Calculated properties

dicobalt silicide (#194) / HSE06 hybrid DFT / formation energy per atom 0.03 eV atom⁻¹; vs measured: Co2Si (Pnma): formation enthalpy -115 kJ/mol, or -0.399 eV/atom (298 K)
Au<sub>4</sub>Cu<sub>2</sub>HfZn<sub>4</sub>Zr (#12) / HSEsol / calculated bandgap 0.00 eV
BPd<sub>2</sub> (#58) / DFT-LDA / mean density of states in a window of roughly ±0.4 eV centred on E<sub>F</sub> 0.274 states/eV per atom
AgAl<sub>3</sub>Ti<sub>4</sub> (#47) / PET-OMAD-S (machine-learned potential) / G<sub>Hill</sub> 50.83 GPa / Hill Young's modulus E<sub>H</sub> 132.2 GPa / Voigt-Reuss-Hill Poisson ratio ν<sub>VRH</sub> 0.301 / speed of sound (longitudinal, polycrystalline) 5.995 km/s / transverse elastic wave velocity in the polycrystal 3.200 km/s / Debye temperature from elastic constants 423.2 K
YLuNb2O8 (I-4) / DFT (PBEsol) / mean high-frequency relative permittivity 4.955 / long-wavelength index of refraction (isotropic average) 2.226 / signed birefringence (n<sub>ε</sub> − n<sub>ω</sub>) -0.071
AsC<sub>2</sub>SiTa<sub>4</sub> (#187) / r2SCAN meta-GGA / calculated bandgap 0.00 eV
HgMgS<sub>2</sub> (#31) / r2SCAN meta-GGA (remark: doubtful) / hole eff. mass (directional harmonic avg.) 0.685 m₀
C<sub>6</sub>CaMg<sub>3</sub> (#6) / r2SCAN meta-GGA / conduction-band effective mass 0.58 m₀